Calculated properties

Calculations on dysprosium on the niobium site in DyNbO$_4$ in No. 88 with r²SCAN with HSE06 band edges yield a number of unpaired spins in the +4 charge state (4f electrons not counted) of 0.00, a number of unpaired spins in the +3 charge state (4f electrons not counted) of 1, a number of unpaired spins in the +2 charge state (4f electrons not counted) of 0.00, a number of unpaired spins in the -1 charge state (4f electrons not counted) of 1 and a number of unpaired spins in the -2 charge state (4f electrons not counted) of 0.00.
Calculations on the HfVO$_4$ (100) surface in No. 109 (terminated by O over O and Hf$_2$V$_2$O$_4$) with r²SCAN+U yield an energy of occupied surface states above the valence band maximum of 0.49 eV and an average surface stress (f$_{xx}$ + f$_{yy}$)/2 (positive in tension) of 1.0 N/m.